DFT results

At the PBE level, hexagonal La$_2$Fe$_2$I [P6$_3$/mmc] shows a largest atomic moment of 1.26 μB, a magnetisation of 0.18 T, a size of the spin polarisation at Fermi level of 1 % and a lead of parallel spins over the best other order of 2 meV per magnetic atom. At the PBE level, trigonal ordered Zr$_{0.5}$Ti$_{0.5}$Cu [P3m1] shows a largest atomic moment of 0.65 μB, a magnetisation of 0.03 T, a size of the spin polarisation at Fermi level of 6 % and a lead of parallel spins over the best other order of 3 meV per magnetic atom. At the r2SCAN level, tetragonal Fe$_2$H [P$\bar{4}$m2] shows a largest atomic moment of 2.39 μB, a magnetisation of 2.31 T, a size of the spin polarisation at Fermi level of 7 % and a lead of parallel spins over the best other order of 260 meV per magnetic atom. According to r2SCAN, VFe [Pm-3m] has a largest atomic moment of 2.46 μB, a magnetisation of 0.37 T and a size of the spin polarisation at Fermi level of 33 %. Experimentally, it has an ordered moment of 0.91 μB (for Fe, ordered alloy, average Fe moment) and a saturation moment per atom of 0.49 μB (CuZn type, 0 K, ordered state). According to r2SCAN+U, orthorhombic LaBiFe$_2$O$_6$ [Imm2] has a largest atomic moment of 3.92 μB, a magnetisation of 0.00 T and a lead of parallel spins over the best other order of -228.7 meV per magnetic atom. At the r2SCAN level, Cs2KMnO4 [P21/m] shows a largest atomic moment of 1.45 μB, a magnetisation of 0.00 T and a lead of parallel spins over the best other order of -1 meV per magnetic atom. At the r2SCAN+rVV10 level, tetragonal GdBiO$_4$ [I4$_1$/a] shows a largest atomic moment of 6.87 μB, a magnetisation of 0.00 T and a lead of parallel spins over the best other order of -1 meV per magnetic atom. At the r2SCAN level, orthorhombic ThTa$_2$N$_4$ [Pmm2] shows a largest atomic moment of 0.17 μB, a magnetisation of 0.00 T and a lead of parallel spins over the best other order of -16 meV per magnetic atom. At the r2SCAN+rVV10 level, SnVF8 [Imm2] shows a largest atomic moment of 0.73 μB, a magnetisation of 0.00 T and a lead of parallel spins over the best other order of -9 meV per magnetic atom. At the r2SCAN+rVV10 level, rhombohedral GdYI$_6$ [R3] shows a largest atomic moment of 7.01 μB, a magnetisation of 0.24 T and a lead of parallel spins over the best other order of 0.0 meV per magnetic atom. At the PBE level, tetragonal Fe$_2$MoO$_6$ [I4$_1$22] shows a largest atomic moment of 3.00 μB, a magnetisation of 0.00 T and a lead of parallel spins over the best other order of -484 meV per magnetic atom. According to r2SCAN, trigonal EuYb$_2$P$_2$ [P$\bar{3}$m1] has a largest atomic moment of 6.86 μB, a magnetisation of 0.61 T, a size of the spin polarisation at Fermi level of 88 % and a lead of parallel spins over the best other order of 1 meV per magnetic atom. According to r2SCAN, CoFeF6 [P21/c] has a largest atomic moment of 3.97 μB, a magnetisation of 0.00 T and a lead of parallel spins over the best other order of -178 meV per magnetic atom. At the r2SCAN level, tetragonal CuFeSe$_2$ [P$\bar{4}$2m] shows a largest atomic moment of 3.29 μB, a magnetisation of 0.00 T and a lead of parallel spins over the best other order of -373 meV per magnetic atom. According to r2SCAN+rVV10, monoclinic EuBiO$_4$ [C2/c] has a largest atomic moment of 5.94 μB, a magnetisation of 0.00 T and a lead of parallel spins over the best other order of -1 meV per magnetic atom. At the r2SCAN+U level, cubic Ba$_2$CoTcO$_6$ [Fm$\bar{3}$m] shows a largest atomic moment of 2.62 μB, a magnetisation of 0.00 T and a lead of parallel spins over the best other order of -1 meV per magnetic atom. At the PBE level, NaCuMn2S3 [Fmmm] shows a largest atomic moment of 3.29 μB, a magnetisation of 0.00 T and a lead of parallel spins over the best other order of -532 meV per magnetic atom. At the r2SCAN+rVV10 level, RbMnCu3As2 [Pnma] (remark: the magnetic order is undecided) shows a largest atomic moment of 3.83 μB, a magnetisation of 0.00 T, a size of the spin polarisation at Fermi level of 0.0 % and a lead of parallel spins over the best other order of 0.0 meV per magnetic atom. At the r2SCAN level, alpha-Sr2CrO4 [I4/mmm] shows a largest atomic moment of 1.59 μB, a magnetisation of 0.00 T, a size of the spin polarisation at Fermi level of 0.0 % and a lead of parallel spins over the best other order of -15 meV per magnetic atom. At the r2SCAN level, tetragonal PaCo$_2$Ge$_2$ [I4/mmm] shows a largest atomic moment of 1.07 μB, a magnetisation of 0.17 T and a size of the spin polarisation at Fermi level of 23 %. According to PBE, rhombohedral V$_3$B$_2$O$_8$ [R3m] has a largest atomic moment of 0.17 μB, a magnetisation of 0.00 T, a size of the spin polarisation at Fermi level of 0.0 % and a lead of parallel spins over the best other order of -1 meV per magnetic atom. According to r2SCAN, rhombohedral NaCr$_4$O$_2$N$_3$ [R$\bar{3}$m] has a largest atomic moment of 2.38 μB, a magnetisation of 0.00 T and a lead of parallel spins over the best other order of -191 meV per magnetic atom. According to r2SCAN, LiMnF3 [P1] (remark: the magnetic order is undecided) has a largest atomic moment of 4.19 μB, a magnetisation of 0.00 T and a lead of parallel spins over the best other order of -13 meV per magnetic atom. According to r2SCAN, tetragonal CoGa$_2$Se$_4$ [I$\bar{4}$] has a largest atomic moment of 2.36 μB, a magnetisation of 0.00 T and a lead of parallel spins over the best other order of -14 meV per magnetic atom.